First-principles data

Ni replacing Mg (NiMg) in ordered Mg₀.₂₅Cd₀.₇₅Se (P-43m, no. 215) (in the growth that favours it most) was studied in r2SCAN+rVV10 with HSE06 band edges, where its defect formation energy ΔH_D,q (q = +2, E_F = E_V) equals 0.64 eV, its defect formation energy ΔH_D,q (q = +1, E_F = E_V) equals 0.28 eV, its defect formation energy ΔH_D,q (q = 0, E_F = E_V) equals 0.63 eV and its defect formation energy ΔH_D,q (q = -1, E_F = E_V) equals 2.62 eV.
Within r²SCAN, a (20-1) slab of Mn₃As₂ (C2/m, no. 12) (terminated by Mn over MnAs) is found to have an electron work function of 3.45 eV.